Computed values

v2-sregTM predicts that cubic Hg$_{3}$S$_{4}$Sn (#215) has a computed bandgap of 0.51 eV.

BEEF-vdW gives monoclinic Al$_{3}$AsP$_{2}$ (#15) a computed bandgap of 0.00 eV.